DFT results

a-In-Ga-O (cation ratio In:Ga = 1:5), Ga atom (neighbours O at 1.82, 1.84 and 1.88 Å; H at 1.59 Å; nearest metal Ga at 2.87 Å; 1.59 Å from the defect) at an O vacancy holding two H (charge +2; as one H on metal and a hydroxyl; the missing O was bonded to 3 Ga; nearest metals Ga at 1.8 Å, Ga at 2.1 Å, Ga at 2.1 Å, Ga at 3.1 Å and Ga at 3.6 Å) / HSE06 on r2SCAN geometries (remark: such values missed their lab check; a learned potential made the glass) / ⁷¹Ga quadrupole coupling constant (C_Q) 17.9 MHz / ηQ 0.59
a-In-Ga-O (cation ratio In:Ga = 1:2), Ga atom (bonded to 4 O at 1.77 to 1.91 Å), melt-quench model no. 5, without defects / HSE06 on r2SCAN geometries (remark: such values missed their lab check; a learned potential made the glass) / ⁷¹Ga quadrupole coupling constant (C_Q) 25.5 MHz
amorphous Ga-Zn oxide (Ga:Zn = 5:1), Ga atom (bonded to 4 O; 2.33 Å from the defect) at interstitial H (charge +1; as a hydroxyl; nearest metals Ga at 2.3 Å, Zn at 2.3 Å, Ga at 2.7 Å, Ga at 3.0 Å and Ga at 3.6 Å) / HSE06 on r2SCAN geometries (remark: such values missed their lab check; a learned potential made the glass) / ⁷¹Ga quadrupole coupling constant (C_Q) 12.2 MHz
a-Ga-Zn-O (cation ratio Ga:Zn = 1:1), Ga atom (bonded to 4 O; 3.79 Å from the defect) at an O vacancy (charge 0; the missing O was bonded to 2 Ga and 1 Zn; nearest metals Ga at 1.6 Å, Zn at 1.7 Å, Ga at 2.8 Å, Zn at 3.0 Å and Ga at 3.2 Å) / HSE06 on r2SCAN geometries (remark: such values missed their lab check; a learned potential made the glass; the sign means little, as η is near 1) / ⁷¹Ga quadrupole coupling constant (C_Q) 14.3 MHz
Ga2O3 in the amorphous state, Ga atom (bonded to 4 O; 3.93 Å from the defect) at an O vacancy holding one H (charge +1; as H on metal; the missing O was bonded to 3 Ga; nearest metals Ga at 1.6 Å, Ga at 2.8 Å, Ga at 3.0 Å, Ga at 3.1 Å and Ga at 3.3 Å) / HSE06 on r2SCAN geometries (remark: such values missed their lab check; a learned potential made the glass) / ⁷¹Ga quadrupole coupling constant (C_Q) 16.0 MHz
amorphous phase of In-Ga-Zn-O with 3:2:1 cation stoichiometry, Ga atom (neighbours O at 1.87, 1.89, 1.92, 1.94 and 2.02 Å; nearest metal Ga at 3.05 Å; 2.59 Å from the defect) at interstitial H (charge +1; as a hydroxyl; nearest metals Ga at 2.4 Å, Ga at 2.6 Å, Ga at 2.6 Å, In at 2.6 Å and In at 2.9 Å) / LAK on r2SCAN geometries (remark: such values missed their lab check; a learned potential made the glass) / ⁷¹Ga quadrupole coupling constant (C_Q) 25.9 MHz / ηQ 0.23
a-Ga-Zn-O (cation ratio Ga:Zn = 2:1), Ga atom (bonded to 4 O; 3.96 Å from the defect) at interstitial H (charge -1; as H on metal; nearest metals Ga at 1.6 Å, Zn at 1.8 Å, Ga at 3.0 Å, Ga at 3.1 Å and Ga at 3.2 Å) / LAK on r2SCAN geometries (remark: such values missed their lab check; a learned potential made the glass; usually not the lowest form at this charge; includes a lasting rearrangement of the glass) / ⁷¹Ga quadrupole coupling constant (C_Q) 17.8 MHz
amorphous phase of In-Ga-Zn-O with 1:4:1 cation stoichiometry, Ga atom (bonded to 6 O; 3.83 Å from the defect) at an O vacancy holding one H (charge -1; as H on metal; the missing O was bonded to 2 Ga; nearest metals Ga at 1.9 Å, Ga at 2.3 Å, Zn at 2.6 Å, Ga at 2.9 Å and Zn at 3.0 Å) / LAK on r2SCAN geometries (remark: such values missed their lab check; a learned potential made the glass; metals trap two of the electrons, and in HSE06 such forms are almost never as stable as charge +1; the sign means little, as η is near 1) / ⁷¹Ga quadrupole coupling constant (C_Q) -14.5 MHz
amorphous phase of In-Ga-Zn-O with 2:3:1 cation stoichiometry, Ga atom (bonded to 5 O; 3.81 Å from the defect) at interstitial H (charge -1; as H on metal; nearest metals In at 1.7 Å, Zn at 2.7 Å, Zn at 2.9 Å, Ga at 3.3 Å and Ga at 3.8 Å) / LAK on r2SCAN geometries (remark: such values missed their lab check; a learned potential made the glass; usually not the lowest form at this charge; includes a lasting rearrangement of the glass) / ⁷¹Ga quadrupole coupling constant (C_Q) 7.1 MHz
amorphous In-Ga oxide (In:Ga = 2:1), Ga atom (bonded to 5 O; 3.31 Å from the defect) at interstitial H (charge -1; as H on metal; nearest metals Ga at 1.7 Å, In at 2.2 Å, In at 2.8 Å, Ga at 2.9 Å and Ga at 3.1 Å) / LAK on r2SCAN geometries (remark: such values missed their lab check; a learned potential made the glass; the structure isn't a minimum in HSE06; usually not the lowest form at this charge) / ⁷¹Ga quadrupole coupling constant (C_Q) -15.5 MHz
amorphous phase of In-Ga-Zn-O with 1:1:2 cation stoichiometry, Ga atom (bonded to 4 O at 1.79 to 2.00 Å), melt-quench model no. 7, without defects / r²SCAN (remark: such values missed their lab check; a learned potential made the glass) / ⁷¹Ga quadrupole coupling constant (C_Q) 27.4 MHz / ηQ 0.48
a-Ga-Zn-O (cation ratio Ga:Zn = 1:2), Ga atom (bonded to 4 O; 2.62 Å from the defect) at interstitial H (charge +1; as a hydroxyl; nearest metals Ga at 2.3 Å, Zn at 2.4 Å, Ga at 2.4 Å, Ga at 2.6 Å and Zn at 2.7 Å) / HSE06 on r2SCAN geometries (remark: such values missed their lab check; a learned potential made the glass) / ⁷¹Ga quadrupole coupling constant (C_Q) 18.9 MHz
amorphous phase of In-Ga-Zn-O with 2:1:1 cation stoichiometry, Ga atom (bonded to 5 O; 3.81 Å from the defect) at an O vacancy with one H 3.7 Å away (charge -1; as H on metal; the missing O was bonded to 1 In, 1 Ga and 1 Zn; the metals nearest to the vacant site are In at 2.2 Å, In at 2.6 Å, Ga at 3.3 Å, Zn at 3.6 Å and Ga at 3.8 Å) / LAK on r2SCAN geometries (remark: such values missed their lab check; a learned potential made the glass; it may ionize in a larger cell; metals trap two of the electrons, and in HSE06 such forms are almost never as stable as charge +1; includes a lasting rearrangement of the glass) / ⁷¹Ga quadrupole coupling constant (C_Q) 12.4 MHz
a-In-Ga-O (cation ratio In:Ga = 1:1), Ga atom (bonded to 4 O; 3.07 Å from the defect) at an O vacancy (charge +2; the missing O was bonded to 2 In and 1 Ga; nearest metals In at 1.9 Å, In at 2.3 Å, Ga at 2.6 Å, Ga at 3.1 Å and In at 3.2 Å) / r²SCAN (remark: such values missed their lab check; a learned potential made the glass) / ⁷¹Ga quadrupole coupling constant (C_Q) -16.6 MHz / ηQ 0.38
amorphous phase of In-Ga-Zn-O with 1:2:1 cation stoichiometry, Ga atom (bonded to 5 O; 3.33 Å from the defect) at an O vacancy holding two H (charge +2; as one H on metal and a hydroxyl; the missing O was bonded to 2 In, 1 Ga and 1 Zn; nearest metals Zn at 2.0 Å, In at 2.2 Å, In at 2.3 Å, Ga at 2.5 Å and In at 3.4 Å) / LAK on r2SCAN geometries (remark: such values missed their lab check; a learned potential made the glass) / ⁷¹Ga quadrupole coupling constant (C_Q) 13.4 MHz
amorphous phase of In-Ga-Zn-O with 2:1:3 cation stoichiometry, Ga atom (bonded to 5 O; to 4 O without the defect; 2.48 Å from the defect) at interstitial H (charge -1; as a hydroxyl; nearest metals Zn at 2.4 Å, Ga at 2.5 Å, Ga at 2.5 Å, Ga at 2.6 Å and Zn at 3.3 Å) / r²SCAN (remark: such values missed their lab check; a learned potential made the glass; metals trap two of the electrons, and in HSE06 such forms are almost never as stable as charge +1; includes a lasting rearrangement of the glass) / ⁷¹Ga quadrupole coupling constant (C_Q) -15.3 MHz / ηQ 0.80
amorphous phase of In-Ga-Zn-O with 4:1:1 cation stoichiometry, Ga atom (bonded to 4 O; 3.16 Å from the defect) at an O vacancy holding two H (charge 0; as two H on metals; the missing O was bonded to 4 In; nearest metals In at 2.1 Å, In at 2.2 Å, In at 2.3 Å, In at 2.4 Å and Ga at 3.2 Å) / LAK on r2SCAN geometries (remark: such values missed their lab check; a learned potential made the glass) / ⁷¹Ga quadrupole coupling constant (C_Q) 7.1 MHz
amorphous phase of In-Ga-Zn-O with 5:1:3 cation stoichiometry, Ga atom (neighbours O at 1.80, 1.85, 1.87 and 1.89 Å; nearest metal Ga at 3.25 Å; 2.45 Å from the defect) at interstitial H (charge +1; as a hydroxyl; nearest metals In at 2.5 Å, Ga at 2.5 Å, Zn at 2.9 Å, In at 2.9 Å and In at 3.1 Å) / HSE06 on r2SCAN geometries (remark: such values missed their lab check; a learned potential made the glass; includes a lasting rearrangement of the glass) / ⁷¹Ga quadrupole coupling constant (C_Q) -16.2 MHz / ηQ 0.64